Simulation summary

SCAN run on antifluorite Mg2Ge (space group Fm-3m), Hf substituting for Mg, 1 in 16 (remark: doubtful: it includes the strain energy of another functional's geometry) finished: substitution energy = 1.07 eV
rev-vdW-DF2 run on 1T-palladium ditelluride, Ga_Pd, 1 out of 9 finished: substitution energy = 0.38 eV
SCAN+rVV10 run on tetragonal Ba3VO5 (space group I4/mcm), La_Ba (10-fold site), 1 out of 12 (remark: doubtful: it includes the strain energy of another functional's geometry) finished: substitution energy = 0.31 eV
HSE06 hybrid DFT run on triclinic Ba4PI5 (space group P-1), Cl_I (site 3 of 3), 1 out of 15 finished: substitution energy = -0.97 eV
DFT (PBEsol) run on L12 NbRu3 (space group Pm-3m), Al_Nb, 1 out of 8 finished: substitution energy = 0.57 eV
HSE06 hybrid DFT run on A15 Ti3Ir (space group Pm-3n), Ta_Ti, 1 out of 24 (remark: doubtful: the cells may differ in a second way, such as a distortion that only some of them made, so their differences needn't come from the stated change) finished: substitution energy = -0.21 eV
HSE06 hybrid DFT run on In3GaP2As2 (space group R3m), Ge substituting for As (site 3 of 4), 1 in 12 finished: substitution energy = 1.63 eV
DFT (PBEsol) run on cubic ruthenium dioxide (space group Pa-3), N_O, 1 out of 32 finished: substitution energy = 2.52 eV
r2SCAN+D3(BJ)-ATM run on Nb2CN (space group P-6m2), O substituting for N (site 2 of 2), 1 in 12 finished: substitution energy = -1.68 eV
optB88-vdW run on orthorhombic Hf5IrGa2 (space group Fmmm), Zr_Hf (6-fold site), 1 out of 20 (remark: doubtful: it includes the strain energy of another functional's geometry) finished: substitution energy = -0.10 eV
HSE06 hybrid DFT run on orthorhombic La4AlSn3 (space group Pmm2), Ge_Al, 1 out of 4 (remark: doubtful: it includes the strain energy of another functional's geometry) finished: substitution energy = -0.78 eV
DFT (PBEsol) run on rhombohedral Sb2Se2Te (space group R-3m), Li_Sb, 1 out of 26 (remark: doubtful: it includes the strain energy of another functional's geometry) finished: substitution energy = -0.74 eV
PET-OMAD-S (machine-learned potential) run on orthorhombic Mg2Pd5Al (space group Pbam), Pb_Mg, 1 out of 8 finished: substitution energy = 1.37 eV
r2SCAN meta-GGA run on orthorhombic Li2MnBr4 (space group Cmmm), Zn_Li, 1 out of 8 (remark: doubtful) finished: substitution energy = 3.54 eV
DFT (PBEsol) run on tetragonal Pd5InSb (space group P4/mmm), Zn_Pd (12-fold site), 1 out of 20 finished: substitution energy = 0.45 eV
r2SCAN meta-GGA run on Mo2GaC MAX phase (space group P63/mmc), S substituting for C, 1 in 8 finished: substitution energy = 1.10 eV
PET-MAD-S 1.6 (machine-learned potential) run on Ti12NiAl3 (space group P4/mmm), Ge substituting for Al (site 2 of 2), 1 in 6 finished: substitution energy = -0.83 eV
AM05 run on GaAl3B2As6 (space group P3m1), Sn substituting for As (site 6 of 6), 1 in 18 (remark: doubtful: it includes the strain energy of another functional's geometry) finished: substitution energy = 1.86 eV
optB88-vdW run on TiS2 (space group I41/amd), In substituting for Ti, 1 in 8 finished: substitution energy = 3.82 eV
optB88-vdW run on cubic perovskite barium zirconate, Nb_Zr, 1 out of 8 (remark: doubtful: it includes the strain energy of another functional's geometry) finished: substitution energy = 2.69 eV
r2SCAN meta-GGA run on D022 NbPd3 (space group I4/mmm), Cd_Pd (site 1 of 2), 1 out of 27 finished: substitution energy = 0.78 eV
HSE06 hybrid DFT run on rhombohedral BaCaCuAl (space group R3m), Ni_Al, 1 out of 7 finished: substitution energy = 0.39 eV
OFR2 run on rhombohedral V2HfTa2C5 (space group R3m), N_C (next to 3 Hf and 3 Ta), 1 out of 20 (remark: doubtful: it includes the strain energy of another functional's geometry) finished: substitution energy = -1.42 eV
DFT (PBEsol) run on cubic Mo3Co (space group Pm-3n), Ni_Co, 1 out of 8 finished: substitution energy = -0.10 eV